Calculated properties

Crystal & System & Theory & Remark & Thermodynamic charge-state transition energy (0/-1) measured from the valence band top of 4H-SiC [eV] \\
\hline
near-interface carbon interstitial in SiO2/4H-SiC(11-20) & 0.9 Å into the 4H-SiC from interface 1, bonded to 1 C + 2 Si at charge +2, bonded to 1 C + 3 Si at charge -2 & TASK & one site in one model; one charge is only metastable; a lower state of another sort isn't counted; the defect moves or rebonds away from this site; the same calculation in HSE06 missed its lab check & 3.31 \\